Simulation summary

| Compound | Symmetry | Method | Screened Coulomb repulsion μ |
|---|---|---|---|
| scandium telluride ScTe | P4/nmm | a calculation of the electrons' pair interaction (RPA screening on LDA's bands) | 0.29 |